* oxygen vacancy in amorphous indium–gallium–zinc oxide (In:Ga:Zn atomic ratio 1:2:1), site mean: HISS + transition-state theory with r²SCAN prefactors (remark: a learned potential made the glass; not checked against measurements) log10(rate/s⁻¹) at T = 100 °C, vacancy migration by the lowest-barrier single hop, charge +2 4.6, log10(rate/s⁻¹) at T = 250 °C, vacancy migration by the lowest-barrier single hop, charge +2 7.0, log10(rate/s⁻¹) at T = 400 °C, vacancy migration by the lowest-barrier single hop, charge +2 8.3